We ran r²SCAN on ditungsten trinitride (W₂N₃) [P6₃/mmc] and found that its centre of the filled W d states is -4.41 eV.